DFT results

formula  space group  functional  result
sodium hexafluorophosphate (NaPF6)  P6_3/m  r²SCAN  modulus of rigidity (G) 10 GPa; Young modulus 24 GPa
ZrCuSi2  P4/nmm  r²SCAN  mass per unit volume 5.66 g/cm3; energy relative to competing phases 23 meV atom⁻¹; E_coh per atom 5.27 eV atom⁻¹; density of states at the Fermi energy 0.36 per eV per atom